Formula, Space group, Method, Remark, Bulk modulus B0 [GPa]
CdMn₂TiO₆, #146, MACE-MPA-0 (machine-learned potential), -, 154
Y₃Si₂N₃O₄, #119, MACE-MPA-0 (machine-learned potential), -, 207
Zn₄SSe₂Te, #38, PET-OMat-S+D3(BJ) (machine-learned potential), -, 60
TaMo₂, #227, HISS, -, 270
CsGaTe2, P42/m, DFT (r2SCAN), -, 6
Ba2AlTaO6, Fm-3m, DFT (PBEsol), -, 176
Hg3Zn2Se5, Imm2, PET-MAD-S 1.6 (machine-learned potential), -, 52
La₅Te, #123, DFT (PBEsol), -, 35
NbMoCu₂Al₄, #115, PET-OMat-S (machine-learned potential), -, 135
Ga₂Al₃O₈, #12, SevenNet-0 (machine-learned potential), -, 161
BaSrRh₄Ge₂As₂, #38, PET-OMAD-S (machine-learned potential), -, 64
MgCd₂BeSe₄, #6, DFT (PBEsol), -, 54
NiNbTe, #156, BEEF-vdW, -, 102
magnesium germanium nitride, #166, PET-OMAD-S (machine-learned potential), -, 193
Nb₈Al, #69, SevenNet-l3i5 (machine-learned potential), -, 172
ordered SnS₀.₂Te₀.₈, #12, DFT (PBEsol), -, 49
CaMg₂Ag₃, #123, HSE12, -, 51
MnIr2Al3, P4/mmm, PET-OMat-S (machine-learned potential), -, 166
Lu4Te3S3, Pm, PET-MAD-S 1.6 (machine-learned potential), -, 35
Ag₂CuRu, #119, DFT (PBEsol), -, 154
SrCaPb₂TeSe₂S, #6, PET-OMat-S (machine-learned potential), -, 42
Cd₃Pd₃Zn₂, #71, DFT (PBEsol), -, 126
Ti6CN5, P-6m2, PET-OMat-S (machine-learned potential), -, 249
Rb₂CaMgSb₂, #115, DFT (PBEsol), -, 21
CsRb₅Au₂Br₄, #12, DFT (PBEsol), -, 12
ordered CdI₁.₅Cl₁.₅, #5, N12, -, 2
TaMo₂Cu₆Al₃, #65, EAM (force field), doubtful: it relaxed to a cell whose proportions differ from the given one's by over 8%, 110
Mg3N2, P63/mmc, DFT (r2SCAN), -, 119
CaNiLiGa, #160, PET-OMat-S (machine-learned potential), -, 43
AlNi₂Cu₃, #191, HSE12s, -, 132
Ru₂Ni, #139, SOGGA, -, 297
ZrPdAl₂, #63, DFT (PBEsol), -, 136